DFT results

compound & space group & functional & result \\
\hline
A-site-ordered spinel CuInCr4Se8 & - & HSE06 hybrid DFT & calculated band-gap energy 0.56 eV \\
LaAlSe3 & C2/m & r²SCAN+rVV10 & C11 84.0 GPa; C12 38.4 GPa; C13 43.2 GPa; C22 102 GPa; C23 47.2 GPa; C33 79.2 GPa \\
Cs2LiAg3F12 & R-3 & r2SCAN meta-GGA & Li quadrupolar coupling magnitude 0.017 MHz; highest Li NQR frequency 0.008 MHz; principal EFG component Vzz at the Ag site -22.1 ×10²¹ V/m²; silver electric field gradient (EFG) asymmetry parameter 0.05 \\
Zr2RhIn & P4/mmm & r2SCAN meta-GGA & L* (CIELAB colour) 76; CIELAB a* 2; b* coordinate in CIELAB colour space 0.00; C* value in CIELAB color space 2 \\
LaPd4Zn8 & I4/mmm & r2SCAN meta-GGA & Bader partial charge averaged over La sites 1.53 e; Bader partial charge averaged over Pd sites -0.69 e; Bader partial charge averaged over Zn sites 0.15 e \\
Ba2MgSb2 & Cmc21 & r²SCAN+rVV10 & mean atomic volume 38.1 A^3/atom \\
eta-Nb4Ni2C & - & r2SCAN meta-GGA & mean Bader atomic volume of niobium 14.7 Å^3; mean Bader atomic volume of nickel 14.6 Å^3; mean Bader atomic volume of carbon 11.2 Å^3 \\
C16H15BrN2S2 & P-1 & r²SCAN+rVV10 & 3p-projected electron count per S site in the occupied bands 3.8; DOS-weighted average of E − E_VBM over occupied S 3p states -3.73 eV; 4p-projected electron count per Br site in the occupied bands 4.9; DOS-weighted average of E − E_VBM over occupied Br 4p states -3.65 eV \\
VTe3 & P21/c & r²SCAN+rVV10 & C46 -13.3 GPa \\
Mo2O2(PO4)(P2O7) & Cc & r²SCAN+U & Bader partial charge averaged over Mo sites 2.83 e; Bader partial charge averaged over P sites 3.89 e; Bader partial charge averaged over O sites -1.33 e \\
CuMg2IrO6 & P21/c & r²SCAN+U & mean Bader atomic volume of copper 9.8 Å^3; mean Bader atomic volume of magnesium 4.8 Å^3; mean Bader atomic volume of iridium 10.6 Å^3; mean Bader atomic volume of oxygen 12.3 Å^3 \\
Sc2Ir4GaAl & P4/mmm & r2SCAN meta-GGA & Sc 3d PDOS at EF (states/eV/Sc atom) 0.045; Ir 5d PDOS at EF (states/eV/Ir atom) 0.10; Ga 4s PDOS at EF (states/eV/Ga atom) 0.00; Ga 4p PDOS at EF (states/eV/Ga atom) 0.025; Al 3p PDOS at EF (states/eV/Al atom) 0.023 \\
Ac2ONF & P3m1 & r2SCAN meta-GGA & principal EFG component Vzz at the O site 1.81 ×10²¹ V/m²; oxygen electric field gradient (EFG) asymmetry parameter 0.00; O quadrupolar coupling magnitude 1.12 MHz; highest O NQR frequency 0.336 MHz; principal EFG component Vzz at the N site 0.46 ×10²¹ V/m²; nitrogen electric field gradient (EFG) asymmetry parameter 0.00 \\
Mg2Ru2Ga & P4/mbm & r2SCAN meta-GGA & Curie temp. 362 K; molecular-field ordering temperature 675 K; ΘCW 675 K; magnon band width 787 meV \\
La2RhSe & Cmcm & r²SCAN+rVV10 & abs. cross section per particle volume (small sphere in water, 400–700 nm) 17 μm²/μm³; abs. cross section per particle volume (small sphere in water, 700–1350 nm) 7.8 μm²/μm³ \\
Ga3Ge & Pm-3m & r2SCAN meta-GGA & formation energy 0.25 eV atom⁻¹ \\
Mg3Ru2IrSn3 & P-62m & r2SCAN meta-GGA & density of states at the Fermi level with spin-orbit coupling 0.44 per eV per atom \\
AgCd2InS4 & Cm & r²SCAN+SOC & Eg (r2SCAN+SOC) 0.60 eV \\
NiCu2Au4 & I4/mmm & r2SCAN meta-GGA & abs. cross section per particle volume (small sphere in water, 400–700 nm) 19 μm²/μm³; abs. cross section per particle volume (small sphere in water, 700–1350 nm) 5.3 μm²/μm³ \\
K3LiIrO4 & C2/c & r2SCAN meta-GGA & unsigned on-site spin magnetic moment (Ir, w/ SOC) 1.13 Bohr magnetons; unsigned on-site spin magnetic moment (O, w/ SOC) 0.26 Bohr magnetons \\
CoGeAsO6 & C2/c & r²SCAN+U & largest magnetic moment from the spin density integrated over an atomic sphere 3.07 Bohr magnetons; avg. spin splitting (VBM − 1 eV to VBM) 0.036 eV; mean spin splitting ⟨ΔEs⟩ of the empty bands (lowest 1 eV) 0.035 eV; total energy of the lowest non-AM ordering minus that of the lowest AM ordering 11 meV per magnetic atom \\
NaTc12Br25 & P-1 & r²SCAN+rVV10 & Bader partial charge averaged over Na sites 0.89 e; Bader partial charge averaged over Tc sites 0.75 e; Bader partial charge averaged over Br sites -0.40 e \\
LaCoAl3 & Pnma & r2SCAN meta-GGA & D(EF) 0.56 per eV per atom \\
Ca2Co2Si2C & C2/m & r2SCAN meta-GGA & Ca 3d PDOS at EF (states/eV/Ca atom) 0.25; Co 3d PDOS at EF (states/eV/Co atom) 0.58; Si 3p PDOS at EF (states/eV/Si atom) 0.27; C 2p PDOS at EF (states/eV/C atom) 0.26 \\